## MoCrS4 [P-6m2], +2.4% (0001) biaxial strain, out-of-plane dimension fixed
DFT-LDA results
frequency of the lowest Γ-point optical mode (negative values denote imaginary frequencies): 37.65 cm^-1

## O3-NaCoO2, pressurized to 10 GPa
GGA-PBE results
frequency of the lowest Γ-point optical mode (negative values denote imaginary frequencies): 223.5 cm^-1

## Cd4Se3Te [P3m1], +3% uniaxial strain along [0001], other dimensions held
r²SCAN results
frequency of the lowest Γ-point optical mode (negative values denote imaginary frequencies): 26.54 cm^-1

## WC-type MoN [P-6m2], -2% axial strain in the [1-100] direction
PET-MAD-S 1.6 (machine-learned potential) results
frequency of the lowest Γ-point optical mode (negative values denote imaginary frequencies): 308.0 cm^-1